Within r²SCANh, KOsF6 (space group No. 148) (remark: the magnetic order is undecided) is found to have a largest atomic moment of 1.44 μB, a magnetisation of 0.00 T and a lead of parallel spins over the best other order of 0.0 meV per magnetic atom.

Within full matrix elements in PBEsol, on HSE06's bands, HgCd2SeS2 (space group No. 36) is found to have an electron mobility from full matrix elements of 800 cm²/(V s).